DFT results

Task: estimate the rev-vdW-DF2 result for H elimination from adsorbed Ir(hfac)(CO)₂, Ir(hfac)(CO)₂* → Ir(CF₃C(O)CC(CF₃)O)(CO)₂* + H*, on Ir(211) at an Al precoverage of 4.4 nm⁻² (1.82 nm² cell, hfac: hexafluoroacetylacetonate) (remark: this method missed its lab check on clean surfaces' barriers; the barrier may be too high, as the path starts above the reactants' lowest state).
Answer: apparent activation energy relative to the gas-phase reactant -4.08 eV